Computed values

Task: estimate the r2SCAN molecular dynamics result for the N primary knock-on atom (PKA) in disilicon dinitride oxide (Si2N2O) (sinoite structure, axes c < b < a, bonded to 3 Si, 200-atom cell at 0 K, kicked about 3° off [010], 26° from pointing at a bonded neighbour, on a line that passes 0.6 Å from the N atom 2.8 Å ahead, one trajectory after a recoil of 27.1 eV).
Answer: recoil atom displacement after 26.37 fs 2.05 Å, recoil atom displacement after 39.17 fs 2.60 Å, recoil atom displacement after 59.35 fs 2.81 Å, recoil atom displacement after 87.25 fs 2.71 Å, recoil atom displacement after 131.74 fs 2.37 Å and recoil atom displacement after 195.11 fs 1.69 Å

Task: estimate the r2SCAN molecular dynamics result for the O primary knock-on atom (PKA) in indium gallium zinc oxide (InGaZnO4) (layered, Ga/Zn-ordered structure, axes b < a < c, bonded to 2 Ga and 2 Zn, 182-atom cell at 0 K, kicked about 3° off the line of one of its bonds, away from that neighbour, 62° from pointing at a bonded neighbour, 102° from the c axis, on a line that passes 1.0 Å from the O atom 4.2 Å ahead, one trajectory after a recoil of 15.7 eV) (remark: may be off, as a trajectory didn't conserve energy well).
Answer: recoil atom displacement after 2.45 fs 0.33 Å, recoil atom displacement after 4.09 fs 0.55 Å, recoil atom displacement after 5.75 fs 0.77 Å, recoil atom displacement after 8.34 fs 1.09 Å, recoil atom displacement after 12.9 fs 1.62 Å and recoil atom displacement after 18.87 fs 2.24 Å

Q: What does r2SCAN molecular dynamics give for the P primary knock-on atom (PKA) in indium(III) phosphide (InP) [F-43m] (bonded to 4 In, 144-atom cell at 0 K, kicked along [-0.2 -1 -0.57], 29° from pointing at a bonded neighbour, on a line that passes 1.2 Å from the In atom 2.2 Å ahead, one trajectory after a recoil of 14.3 eV)?
A: The recoil atom displacement after 39.53 fs is 2.27 Å, the recoil atom displacement after 59.51 fs is 3.02 Å, the recoil atom displacement after 85.85 fs is 3.23 Å, the recoil atom displacement after 132.33 fs is 3.30 Å, the recoil atom displacement after 192.92 fs is 3.89 Å and the recoil atom displacement after 292.05 fs is 4.09 Å.

Task: estimate the r2SCAN molecular dynamics result for the P primary knock-on atom (PKA) in gallium(III) phosphide (GaP) [F-43m] (bonded to 4 Ga, 144-atom cell at 0 K, kicked about 3° off [-1-1-1], 3° from pointing at a bonded neighbour, on a line that passes 0.1 Å from the Ga atom 2.4 Å ahead, one trajectory after a recoil of 14.3 eV) (remark: the pseudopotentials are a few % off in the closest collision).
Answer: recoil atom displacement after 433.7 fs 1.35 Å and recoil atom displacement after 651.13 fs 0.79 Å

Task: estimate the r2SCAN molecular dynamics result for the Al primary knock-on atom (PKA) in aluminum trifluoride (AlF3) (α-AlF3 structure, bonded to 6 F, 176-atom cell at 0 K, kicked along [1 -0.14 -0.86 -0.18], 22° from pointing at a bonded neighbour, on a line that passes 0.5 Å from the F atom 4.1 Å ahead, one trajectory after a recoil of 56.3 eV).
Answer: recoil atom displacement after 3.37 fs 0.66 Å, recoil atom displacement after 5.11 fs 0.95 Å, recoil atom displacement after 7.07 fs 1.20 Å, recoil atom displacement after 10.78 fs 1.61 Å, recoil atom displacement after 16.58 fs 2.22 Å and recoil atom displacement after 24.55 fs 3.02 Å

Q: What does r2SCAN molecular dynamics give for a recoiling W atom in WSe2 (2H polytype, bonded to 6 Se, 150-atom cell at 0 K, at r2SCAN+rVV10's lattice, kicked along [-0.32 1 -0.68 -0.47], 16° from pointing at a bonded neighbour, on a line that passes 0.7 Å from the Se atom 2.4 Å ahead, one trajectory after a recoil of 29.7 eV)?
A: The recoil atom displacement after 9.15 fs is 0.50 Å, the recoil atom displacement after 13.53 fs is 0.72 Å, the recoil atom displacement after 18.46 fs is 0.94 Å, the recoil atom displacement after 28.35 fs is 1.25 Å, the recoil atom displacement after 41.4 fs is 1.57 Å and the recoil atom displacement after 62.58 fs is 2.07 Å.

Q: What does r2SCAN molecular dynamics give for the Al primary knock-on atom (PKA) in aluminium nitride (AlN) [P63mc] (wurtzite structure, bonded to 4 N, 192-atom cell at 0 K, kicked about 3° off [10-10], 59° from pointing at a bonded neighbour, on a line that passes 0.5 Å from the N atom 3.6 Å ahead, one trajectory after a recoil of 97.2 eV)?
A: The recoil atom displacement after 3.42 fs is 0.89 Å, the recoil atom displacement after 4.72 fs is 1.22 Å, the recoil atom displacement after 7.4 fs is 1.88 Å, the recoil atom displacement after 10.73 fs is 2.61 Å, the recoil atom displacement after 16.26 fs is 3.34 Å and the recoil atom displacement after 24.11 fs is 4.16 Å.